Simulation summary

α-Na₂Si₂O₅ by r2SCAN, of the electrons alone, at long wavelengths -> birefringence Δn 0.008, refractive index 1.505; vs experimental value: refractive index = 1.5 (orthorhombic, at 589 nm, lower of two listed indices)
In2TeS5 (space group Pnma), carriers: electrons by hybrid DFT (HSE06) -> smallest principal electron effective mass (HSE06) 0.26 m_e, largest principal electron effective mass (HSE06) 12.5 m_e, assured HSE06 electron DOS effective mass 1.29 m_e, electron complexity factor (HSE06) 3.4, assured HSE06 conduction-band complexity factor 3.4, smallest HSE06 direct gap between the first and second conduction bands near the band edge 0.00 eV